Simulation summary

[r²SCAN-D4//ωB97X-D3(BJ)] gaseous W(C2H4)(CO)4, name: tetracarbonyl(ethylene)tungsten (remark: not checked against measurements): vertical ionization potential = 8.02 eV, AIE = 7.97 eV, vertical electron affinity = 1.17 eV, adiabatic EA = 1.86 eV, anion vertical electron detachment energy (VEDE) = 2.34 eV
[r²SCAN-D4//ωB97X-D3(BJ)] gaseous Nb(OEt)3, name: triethoxoniobium (remark: not checked against measurements): vertical ionization potential = 5.31 eV, AIE = 5.24 eV
[ωB97M-V//ωB97X-D3(BJ)] gaseous AlMe3(py), name: trimethyl(pyridine)aluminium (remark: not checked against measurements): vertical ionization potential = 8.60 eV, AIE = 7.57 eV, vertical electron affinity = 0.30 eV, adiabatic EA = 0.77 eV, anion vertical electron detachment energy (VEDE) = 1.03 eV
[r²SCAN-D4//ωB97X-D3(BJ)] gaseous TaEtCl2, name: dichloro(ethyl)tantalum (remark: not checked against measurements; a ground state's spin is unsure): vertical ionization potential = 7.27 eV, ionization energy (adiabatic, cation rearranged) = 6.54 eV, vertical electron affinity = 0.86 eV, adiabatic EA = 0.97 eV, anion vertical electron detachment energy (VEDE) = 1.14 eV
[r²SCAN-D4//ωB97X-D3(BJ)] gaseous NbCl3, name: niobium trichloride (remark: not checked against measurements): vertical ionization potential = 8.05 eV, AIE = 7.86 eV, vertical electron affinity = 1.73 eV, adiabatic EA = 2.02 eV, anion vertical electron detachment energy (VEDE) = 2.31 eV
[ωB97M-V//ωB97X-D3(BJ)] gaseous GeFBr2, name: dibromofluorogermyl radical (remark: not checked against measurements): vertical ionization potential = 9.63 eV, AIE = 8.56 eV, vertical electron affinity = 3.00 eV, adiabatic EA = 3.86 eV, anion vertical electron detachment energy (VEDE) = 4.39 eV
[PBE0-D3(BJ)//ωB97X-D3(BJ)] gaseous Fe(C4H6)(CO), name: (butadiene)(carbonyl)iron (remark: not checked against measurements): vertical ionization potential = 7.09 eV, AIE = 6.56 eV, vertical electron affinity = 0.45 eV, anion vertical electron detachment energy (VEDE) = 1.63 eV
[ωB97M-V//ωB97X-D3(BJ)] gaseous Ga(OAc)2, name: bis(acetato)gallium (remark: not checked against measurements): vertical ionization potential = 8.09 eV, AIE = 6.42 eV, vertical electron affinity = 1.25 eV, adiabatic electron affinity (anion optimises to a rearranged structure) = 2.37 eV, vertical electron detachment energy of the rearranged anion = 3.90 eV
[PBE0-D3(BJ)//ωB97X-D3(BJ)] gaseous Zr(allyl)Cl3, name: (allyl)trichlorozirconium (remark: not checked against measurements): vertical ionization potential = 8.97 eV, AIE = 8.37 eV, vertical electron affinity = 1.06 eV, adiabatic EA = 1.64 eV, anion vertical electron detachment energy (VEDE) = 2.10 eV
[r²SCAN-D4//ωB97X-D3(BJ)] gaseous SnMe3(OSiMe3), name: trimethyl(trimethylsiloxo)tin (remark: not checked against measurements): vertical ionization potential = 8.61 eV, AIE = 8.32 eV
[r²SCAN-D4//ωB97X-D3(BJ)] gaseous RuO3F, name: fluorotrioxoruthenium (remark: not checked against measurements; the double hybrid and the other functionals disagree): vertical ionization potential = 10.30 eV, AIE = 10.09 eV, anion vertical electron detachment energy (VEDE) = 3.40 eV
[B2GP-PLYP-D3(BJ)//ωB97X-D3(BJ)] gaseous MgMe2, name: dimethylmagnesium (remark: not checked against measurements): vertical ionization potential = 8.65 eV, AIE = 8.22 eV
[B2GP-PLYP-D3(BJ)//ωB97X-D3(BJ)] gaseous SnH2(py), name: dihydrido(pyridine)tin (remark: not checked against measurements): vertical ionization potential = 7.37 eV, AIE = 6.80 eV, vertical electron affinity = 0.13 eV, adiabatic EA = 0.51 eV, anion vertical electron detachment energy (VEDE) = 0.73 eV
[PBE0-D3(BJ)//ωB97X-D3(BJ)] gaseous Ta(SH)2, name: bis(sulfanyl)tantalum (remark: not checked against measurements; a ground state's spin is unsure): vertical ionization potential = 7.35 eV, ionization energy (adiabatic, cation rearranged) = 6.17 eV, vertical electron affinity = 1.16 eV, adiabatic EA = 1.26 eV, anion vertical electron detachment energy (VEDE) = 1.40 eV
[B2GP-PLYP-D3(BJ)//ωB97X-D3(BJ)] gaseous PbBr, name: lead monobromide (remark: not checked against measurements): vertical ionization potential = 7.32 eV, AIE = 7.27 eV, vertical electron affinity = 1.07 eV, adiabatic EA = 1.24 eV, anion vertical electron detachment energy (VEDE) = 1.29 eV
[ωB97M-V//ωB97X-D3(BJ)] gaseous RuMeCl, name: chloro(methyl)ruthenium (remark: not checked against measurements; a ground state's spin is unsure): vertical ionization potential = 9.08 eV, AIE = 8.18 eV, vertical electron affinity = 2.07 eV, adiabatic EA = 2.20 eV
[r²SCAN-D4//ωB97X-D3(BJ)] gaseous pyrimidine (remark: this method's mean absolute error is over its lab check's limit): vertical ionization potential = 9.32 eV
[PBE0-D3(BJ)//ωB97X-D3(BJ)] gaseous BuPO3H2, name: butylphosphonic acid: vertical ionization potential = 10.33 eV
[ωB97M-V//ωB97X-D3(BJ)] gaseous BH2(OiPr), name: isopropoxyborane (remark: not checked against measurements): vertical ionization potential = 11.00 eV, AIE = 9.96 eV
[CCSD(T)//ωB97X-D3(BJ)] gaseous Si(OH)3(OEt), name: ethoxytrihydroxysilane (remark: not checked against measurements): vertical ionization potential = 10.86 eV, AIE = 9.87 eV
[ωB97M-V//ωB97X-D3(BJ)] gaseous SiH2(NMe3), name: dihydrido(trimethylamine)silicon (remark: not checked against measurements): vertical ionization potential = 7.24 eV, AIE = 6.65 eV
[PBE0-D3(BJ)//ωB97X-D3(BJ)] gaseous InMeF(dmp), name: (3-dimethylaminopropyl)fluoro(methyl)indium (remark: not checked against measurements): vertical ionization potential = 8.49 eV, AIE = 7.56 eV
[CCSD(T)//ωB97X-D3(BJ)] gaseous SeBr2, name: selenium dibromide (remark: not checked against measurements): vertical ionization potential = 9.02 eV, AIE = 8.99 eV, vertical electron affinity = 1.03 eV, adiabatic EA = 2.45 eV, anion vertical electron detachment energy (VEDE) = 3.65 eV
[CCSD(T)//ωB97X-D3(BJ)] gaseous AsF2, name: arsenic difluoride (remark: not checked against measurements): vertical ionization potential = 9.21 eV, AIE = 9.02 eV, vertical electron affinity = 0.95 eV, adiabatic EA = 1.15 eV, anion vertical electron detachment energy (VEDE) = 1.34 eV